crystal, method, clamped-ion relative permittivity, static relative permittivity
Sb29Se71 glass, r2SCAN+rVV10, 9.55, 24.3